wurtzite gallium(III) nitride, Cd substitutional on Ga, charge 0, spin 1/2, about Cs symmetry, nucleus: Ga with 4 N at 1.94 to 1.95 Å, 3.52 Å from the atom with the most spin by hybrid DFT (HSE06) → e²qQ/h for ⁶⁹Ga -1.70 MHz, ηQ 0.83, Voronoi atomic spin population ρ -0.002 electrons, l = 0 projected spin population in the atom's PAW sphere -0.001 electrons, net p-electron spin within the atom's projector augmented-wave sphere -0.002 electrons, d contribution to the site's PAW-sphere spin magnetisation 0.001 electrons